Simulation summary

r2SCAN+D4 gives monoclinic Zn₈WP₈Se₇S₁₆ in Cm (NM calculation) a formation energy from the elements of -0.4 eV per atom.
r2SCAN meta-GGA predicts that a dilute Cl solute in Zr7N8 in P-1 has a solution energy of Cl on the N site of 0.72 eV, a solution energy of Cl on the N site at saturation of 3.18 eV and a volume change per Cl atom substituting for N of 9.4 Å³.
r2SCAN meta-GGA predicts that cubic ordered GaAs₀.₇₅P₀.₂₅ in P4̄3m has a ρ of 5.03 g/cm^3, an E_hull (compound itself excluded from the hull) of 5 meV atom⁻¹ and a cohesive energy per atom of 3.39 eV per atom.
r2SCAN meta-GGA predicts that orthorhombic PrLuO₃ in Pnma (remark: 4f levels left out) has a calculated electronic band gap of 5.0 eV.